Formula; Space group; Case; Theory; Remark; Result
TaMo8; I4/mmm, no. 139; (110) slab, 13.3 Å film; HSE12s; doubtful: it includes the strain energy of another functional's geometry; surface energy 3.36 J/m²
CdSnAsSb; Cc; (010) surface, 17.9 Å film; r2SCAN+D3(BJ)-ATM; -; electron affinity 4.34 eV
Ti3Ru2Sn3; P-62m, no. 189; (10-10) slab, 18.8 Å film; HSE06; -; calculated band gap 0.00 eV
Ca4GeTe4S; I4, no. 79; -; TPSS; -; volume 30.2 Å³ per atom
Ir2CoAl4; R-3m; neutral Al interstitial, 28-atom cell; r2SCAN+rVV10; -; density of states within about 0.4 eV of the Fermi level 0.416 states/eV per atom
Mg2Cd3S4Te; R3m, no. 160; point defect V_{Mg}^0 (next to 1 S and 3 Te), 40-atom cell, from the pure elements; HSE06; doubtful; formation energy 4.08 eV
MgHg2S3; Cmc2_1, no. 36; -; PBEsol; -; volume 24.4 Å³ per atom
Hf3Ti2NbO10; Cm, no. 8; point defect V_{Hf}^0 (site 1 of 3), 48-atom cell, from the pure elements; SevenNet-l3i5 (machine-learned potential); -; formation energy 2.45 eV